Zn3AgAu12 [P4/mmm]
functional: HSE12s
density of states within about 0.4 eV of the Fermi level: 0.228 states/eV per atom

Ti6InBi [Amm2]
functional: r2SCAN+SOC
density of states within about 0.4 eV of the Fermi level: 1.193 states/eV per atom